tetragonal ScZr4C4O (space group I4/m) by r2SCAN => incompressibility 217 GPa
Rb4PbTiO6 (space group C2/m) by r2SCAN+U => incompressibility 49 GPa
Be2C (space group Fm-3m) by r2SCAN+rVV10 => incompressibility 208 GPa
TaCoSb (space group F-43m) by r2SCAN => incompressibility 180 GPa
tetragonal Pd5AgHg2 (space group I4/mmm) by r2SCAN => incompressibility 145 GPa
La2Y5Ac4ScO18 (space group P21/c) by r2SCAN => incompressibility 143 GPa
tetragonal titanium dinitride (TiN2) (space group I4/mmm) by r2SCAN => incompressibility 157 GPa
monoclinic NaSrCa2Nb4O12 (space group Pm) by r2SCAN => incompressibility 170 GPa
TcGa2Sn (space group P42/mnm) by r2SCAN+rVV10 => incompressibility 114 GPa
YCAt (space group C2/m) by r2SCAN+D4 => incompressibility 28 GPa
orthorhombic NiPtO4 (space group Cmmm) by r2SCAN+U => incompressibility 181 GPa
triclinic InO(NO3) (space group P-1) by r2SCAN+rVV10 => incompressibility 34 GPa
trigonal CuScTe2 (space group P3m1) by r2SCAN => incompressibility 59 GPa
MgTi4O3 (space group R-3m) by r2SCAN => incompressibility 190 GPa
tetragonal HfZrAl6 (space group I4mm) by PBEsol => incompressibility 110 GPa
orthorhombic Cu2Si2As3P (space group Pmn21) by r2SCAN => incompressibility 85 GPa